DFT results

compound & space group & theory & formation energy per atom [eV atom⁻¹] & experiment \\
\hline
Zr2N & P42/mnm, tetragonal & DFT (r2SCAN) & -1.38 & - \\
LiSiBO4 & I-4 & r2SCANh & -2.80 & - \\
MgZn3Se4 & I-42m & HSEsol & -0.99 & - \\
MnScGe2 & Pbam, orthorhombic & DFT (r2SCAN) & -0.55 & - \\
Bi3In4P & P-43m, cubic & r2SCAN+rVV10 & -0.07 & - \\
SrV4O8 & C2/m & r2SCAN+U & -2.61 & - \\
B1 LaS & - & DFT (r2SCAN) & -2.42 & formation enthalpy -472 kJ/mol (298 K, solution calorimetry) \\
NaGeN & P63mc, hexagonal & DFT (r2SCAN) & -0.23 & - \\
half-Heusler SnNiTi & F-43m, cubic & DFT (r2SCAN) & -0.58 & - \\
RbOF & I4mm, tetragonal & DFT (r2SCAN) & -1.19 & - \\
SnTl2Sb2Se6 & P-3, trigonal & r2SCAN+rVV10 & -0.39 & - \\
olivine-type Mg2SiS4 & - & DFT (r2SCAN) & -1.33 & - \\
Al2BaTe2Se2 & Cccm, orthorhombic & DFT (r2SCAN) & -1.28 & - \\
Sn4Fe2LiNaO12 & C2, monoclinic & r2SCAN+U & -1.78 & - \\
PbCuF6 & P-1 & DFT (r2SCAN) & -1.99 & - \\
Nb3NiS6 & P6322, hexagonal & DFT (r2SCAN) & -1.19 & - \\
Ca2Si2AsP3 & C2, monoclinic & DFT (r2SCAN) & -0.77 & - \\
BaP8 & P-1, triclinic & DFT (r2SCAN) & -0.41 & - \\
perovskite NiErO3 & Pnma, orthorhombic & DFT (r2SCAN) & -2.58 & - \\
MoZr3N4 & Pm-3m, cubic & DFT (r2SCAN) & -1.50 & - \\
CoNiSi4 & R-3m & DFT (r2SCAN) & -0.42 & - \\
ZnIr4Sc3 & Im-3m, cubic & DFT (r2SCAN) & -0.90 & - \\
AgCd2AlS4 & I-42m & r2SCAN+rVV10 & -0.84 & - \\
Y3O & R-3c, rhombohedral & DFT (r2SCAN) & -1.52 & - \\